First-principles data

Rb2CsKAg4S4 in C2/m (+2% biaxial strain in the (100) plane) was studied in CHGNet 0.3.0 (machine-learned potential), where its lowest q = 0 optical phonon frequency ν_opt (minus sign if imaginary) equals 31.36 cm^-1.
NaLuS2 in R-3m (-1.5% biaxial strain in the (0001) plane) was studied in PBEsol, where its lowest q = 0 optical phonon frequency ν_opt (minus sign if imaginary) equals 124.2 cm^-1, its mean electronic dielectric constant ε∞ equals 5.591, its isotropically averaged refractive index n(λ → ∞) equals 2.365 and its birefringence (ne − no) equals -0.349.
Within HSE06, L10 VIr in P4/mmm (+1.8% shear strain between [110] and [001]) is found to have a lowest q = 0 optical phonon frequency ν_opt (minus sign if imaginary) of 176.4 cm^-1.
Mg₂Zn₃Al in R-3m was studied in r²SCAN, where its lowest q = 0 optical phonon frequency ν_opt (minus sign if imaginary) equals 76.43 cm^-1.
SbN9 in R-3 (at 2 GPa) was studied in r²SCAN+D3(BJ), where its lowest q = 0 optical phonon frequency ν_opt (minus sign if imaginary) equals 74.69 cm^-1.
Ba5V4O15 in P-3m1 (on the lattice of Ba5Nb4O15) was studied in PET-MAD-S 1.6+D3(BJ) (machine-learned potential), where its lowest q = 0 optical phonon frequency ν_opt (minus sign if imaginary) equals -323.6 cm^-1.
Within PBEsol, AlB₂N₃ in P3m1 is found to have a lowest q = 0 optical phonon frequency ν_opt (minus sign if imaginary) of 233.5 cm^-1, a mean phonon thermal conductivity κph at a temperature of 300 K of 122.7 W/m·K, a κ_lat ⊥ c at 300 K of 139.6 W/m·K, a phonon thermal conductivity along the c-axis at 300 K of 88.91 W/m·K and a directionally averaged lattice thermal conductivity at 300 K without isotope scattering of 131.5 W/m·K.
InCdVBr₆ in P312 was studied in HSE06, where its lowest q = 0 optical phonon frequency ν_opt (minus sign if imaginary) equals 26.02 cm^-1.
dilithium peroxide (LiO) in P4₂/mnm (under an applied pressure of 3 GPa) was studied in PBEsol (remark: doubtful: two programs disagree under PBEsol), where its lowest q = 0 optical phonon frequency ν_opt (minus sign if imaginary) equals 84.14 cm^-1.
Within r²SCAN, Zn₃AsBr₃ in Pm is found to have a lowest q = 0 optical phonon frequency ν_opt (minus sign if imaginary) of 41.87 cm^-1, a mean electronic dielectric constant ε∞ of 4.696 and an isotropically averaged refractive index n(λ → ∞) of 2.167.
MgSc₂Sn in P4/mmm was studied in PBEsol, where its lowest q = 0 optical phonon frequency ν_opt (minus sign if imaginary) equals 141.8 cm^-1, its basal-plane resistivity due to electron-phonon scattering at 300 K equals 23.36 micro-ohm cm, its c-axis resistivity due to electron-phonon scattering at 300 K equals 33.75 micro-ohm cm, its EPC constant λ equals 0.213 and its electron MFP at 300 K equals 5.904 nm.
RuPdSi in F-43m was studied in PET-OMat-S (machine-learned potential), where its lowest q = 0 optical phonon frequency ν_opt (minus sign if imaginary) equals 212.3 cm^-1.